Calculated properties

formula; symmetry; functional; volume [Å³ per atom]
tetragonal Ir1 Pt2 Rh3; No. 123; r2SCAN; 14
TaNiPt4; Cmmm; r2SCAN; 15
triclinic Ag1 La3 Pd1; No. 2; r2SCAN; 29
K4RuO5; C2; r2SCAN; 18
monoclinic Ca2 Cu1 In3; No. 8; r2SCAN; 25
monoclinic Fr1 O8 P2 V1; No. 12; r²SCAN+U; 16
monoclinic K2 Mg1 Se6 Zr2; No. 12; r²SCAN+rVV10; 28
CaYCu2; Amm2; r2SCAN; 22
rhombohedral Ac3 Na4 Np1 S8; No. 166; r²SCAN+rVV10; 26
monoclinic B4 Ca1 O12 Ti3; No. 5; r²SCAN+U; 10
ZrRh6Al5; Cmmm; r2SCAN; 14
Nb12Al3Sn; Pmmm; r2SCAN; 18
orthorhombic Cl3 F1 H2 Rb2; No. 42; r2SCAN; 24
monoclinic B3 O10 Sm1 Yb4; No. 8; r2SCAN; 13
orthorhombic rhodium vanadate; No. 65; r2SCAN; 10
triclinic Cr1 Gd6 S14 Si2; No. 1; r2SCAN; 21